{"compound": "TiN(100) (clean surface)", "system": "reaction Cu(dmap)2 → C10H23CuN2O2* + H* (by C-H scission, with the H going to the surface's N; Cu(dmap)2 = bis(1-dimethylamino-2-propoxo)copper), A = 1.78 nm² per cell", "method": "rev-vdW-DF2//r²SCAN+rVV10", "remark": "r2SCAN+rVV10 missed its lab check on barriers", "transition-state energy (relative to the separated reactants) [eV]": -2.61}
{"compound": "amorphous SiO2 with 4.1 OH per nm²", "system": "reaction O-H* + MoCl5 → O-MoCl4* + HCl at a full inhibitor layer of (dimethylamino)dimethyl(octyl)silane (bound by SiMe2(nOct)(NMe2) + H* → SiC10H23* + C2H7N; 2.8 per nm²), 1.45 nm² cell", "method": "r²SCAN+rVV10", "remark": "not checked against measurements; a higher saddle may lie on the way; an unconfirmed saddle; one patch of a glass that a learned potential made; the slab has a lower form", "transition-state energy (relative to the separated reactants) [eV]": 2.50, "activation barrier (from the adsorbed state) [eV]": 3.33, "shift of the transition-state energy by the inhibitor (inhibited less uninhibited surface, each at its best site) [eV]": 2.91}
{"compound": "bare W(110) surface", "system": "reaction [C7H5O2]* + Hf(NMe2)4 → NMe2* + [C7H5O2]Hf(NMe2)3* (Hf(NMe2)4 = tetrakis(dimethylamido)hafnium) at a full inhibitor layer of benzoic acid (bound by PhCOOH → C7H5O2* + ½ H2; 2.0 per nm²), A = 1.48 nm² per cell", "method": "rev-vdW-DF2//r²SCAN+rVV10", "remark": "not checked against measurements", "transition-state energy (relative to the separated reactants) [eV]": 1.82, "activation barrier (from the adsorbed state) [eV]": 2.58, "reaction energy (from the separated reactants to the adsorbed products) [eV]": -0.06}
{"compound": "bare Ru(0001)", "system": "reaction Hf(NMe2)4 → Hf(NMe2)3* + NMe2* (Hf(NMe2)4 = tetrakis(dimethylamido)hafnium) at a full inhibitor layer of phenol (bound by phenol → C6H5O* + ½ H2; 2.5 per nm²), less one molecule per cell,, 1.57 nm² cell", "method": "r²SCAN+rVV10", "remark": "not checked against measurements; the inhibitors move aside, over an unknown barrier", "transition-state energy (relative to the separated reactants) [eV]": -0.41, "activation barrier (from the adsorbed state) [eV]": 0.73, "shift of the transition-state energy by the inhibitor (inhibited less uninhibited surface, each at its best site) [eV]": 2.79, "reaction energy (from the separated reactants to the adsorbed products) [eV]": -2.43}
{"compound": "bare Cu(100) surface", "system": "reaction Ru(tmm)(CO)3 → Ru(tmm)(CO)2* + CO* (Ru(tmm)(CO)3 = tricarbonyl(trimethylenemethane)ruthenium) at a full inhibitor layer of aniline (bound by aniline → C6H6N* + ½ H2; 3.9 per nm²), less one molecule per cell,, A = 1.01 nm² per cell", "method": "optB88-vdW//r²SCAN+rVV10", "remark": "not checked against measurements; the inhibitors move aside, over an unknown barrier; the top may be a constrained point on the way into the layer", "transition-state energy (relative to the separated reactants) [eV]": -0.45, "shift of the transition-state energy by the inhibitor (inhibited less uninhibited surface, each at its best site) [eV]": 0.02}